* reduced-density amorphous InGaZnO₄ (ρ = 4.75 g cm⁻³), O atom (neighbours Zn at 1.94 Å (which has 4 O), In at 2.05 Å (4 O), In at 2.14 Å (5 O); 2.69 Å from the defect) at an O vacancy holding one H (charge +1; as H on metal; the missing O was bonded to 3 In; nearest metals In at 2.0 Å, In at 2.2 Å, In at 2.3 Å, Ga at 3.2 Å and Zn at 3.6 Å): r²SCAN (remark: such values missed their lab check; a learned potential made the glass) quadrupole coupling C_Q of ¹⁷O 5.66 MHz, field-gradient asymmetry η 0.42
* Cu(hfac)2 adsorbed on Al-terminated θ-CuAl2(001) precovered with 3.8 CH3 per nm², 1.83 nm² cell, hfac: hexafluoroacetylacetonate: rev-vdW-DF2 (remark: the surface itself rearranges; it may split as it lands; the search may have missed a lower arrangement of the layer) shortest bond from adsorbate Cu to surface Cu 2.41 Å, shortest bond from adsorbate Cu to surface Al 2.57 Å, shortest bond from adsorbate O to surface Al 1.79 Å, shortest bond from adsorbate C to surface Al 2.14 Å, shortest bond from adsorbate F to surface Al 2.41 Å, longest Cu-O bond length within the adsorbate 2.13 Å
* hydroxyl-terminated beta-Ga₂O₃(010) with 5.8 terminal and 5.8 bridged OH per nm², band of the bend of OH bonded to two Ga (the highest in wavenumber of 6 such; 2 modes per cell), 1.4 nm² cell: r2SCAN+rVV10 (remark: not checked against measurements; noisy force constants) infrared intensity (per cell, field normal to the surface) 0.1 km/mol
* bare rutile SnO2(110), etch step CHF3(g) → CF2 (near the surface, with no covalent bond to it) + F (on 1 Sn) + H (on 1 O) (CHF3 breaking its C-F bond), 1.29 nm² cell: transition-state theory on RPBE//r2SCAN+rVV10 (remark: not checked against measurements; sensitive to the slab's thickness) log10 of the rate of crossing the barrier in s⁻¹ (from the gas at 1 Torr, per free site, 25 °C) -9.4, log10 of the rate of crossing the barrier in s⁻¹ (from the gas at 1 Torr, per free site, 250 °C) -4.6, log10 of the rate of crossing the barrier in s⁻¹ (from the gas at 1 Torr, per free site, 600 °C) -1.7